Simulation summary

- titanium monosilicide (Pnma), bound Br–vacancy pair, with the vacancy on the Ti site,, Br adjacent to 4 Si and 4 Ti, with off-site displacement of host Si: RPBE on rescaled r2SCAN geometries (remark: not checked against measurements; the lowest interstitial has a host atom off its site, which may take a high barrier to reach; in the undisturbed crystal it would dissolve less, bind to vacancies more strongly and perhaps move faster; the small cell strains the interstitial, raising its energy) binding energy of interstitial bromine to the vacancy excluding ZPE (positive for attraction) 4.37 eV, vacancy trap binding energy for the bromine interstitial (attraction positive, r2SCAN ZPVE included) 4.37 eV